MgSO4·4H2O (P1) by r2SCAN+rVV10 => formation energy -1.44 eV per atom; vs lab value: MgSO4(H2O)4 (P21/c): formation enthalpy -596.7 kcal/mol (298 K)
NiPd₂ (#71) by GGA-PBEsol => formation energy 0.04 eV per atom
SrIn₂WTe₆ (#2) by r²SCAN => formation energy -0.54 eV per atom
KCN (potassium cyanide) (#186) by r²SCAN => formation energy -0.30 eV per atom; vs lab value: KCN (Fm-3m): formation enthalpy -113 kJ/mol (298 K)
HoCdMnScO₆ (#2) by r2SCAN+U => formation energy -2.85 eV per atom
P₂O₅ (diphosphorus pentoxide) (#31) by r2SCAN+rVV10 => formation energy -2.14 eV per atom; vs lab value: P2O5 (phase not stated): formation enthalpy -2.227 eV/atom (298 K)
InNb₃O₆ (#4) by r²SCAN => formation energy -2.46 eV per atom
K₃NaBi₂ (#164) by optB86b-vdW => formation energy -0.16 eV per atom
CuSc₂TeO₆ (#62) by r2SCAN+rVV10 => formation energy -2.43 eV per atom
RaOs₂O₆ (#2) by r²SCAN => formation energy -1.66 eV per atom
SrW₃ (#71) by r²SCAN => formation energy 0.17 eV per atom
Cu₂PtSi (#11) by r²SCAN => formation energy -0.33 eV per atom
SbAsSe₄ (#8) by r2SCAN+rVV10 => formation energy -0.14 eV per atom
CSb₃ (#51) by r2SCAN+rVV10 => formation energy 0.30 eV per atom
Bi₂UO₆ (bismuth uranate) (#71) by r²SCAN => formation energy -2.18 eV per atom
BaGa₂GeTe₅ (#46) by r2SCAN+rVV10 => formation energy -0.71 eV per atom